Simulation summary

## GaAs doped to 10^19.3 cm⁻³ with carbon and heat-treated at 400 °C following growth at 500 °C in 10^−1 bar of hydrogen with the anion chemical potential a fraction 0.2 of the way from the anion-poor to the anion-rich limit
VASP (PBEsol) results
log10 of the hole concentration in cm⁻³: 19.29
log10 of the compensating charge density in cm⁻³: 16.95
chemical potential excess over saturation: 1.46 eV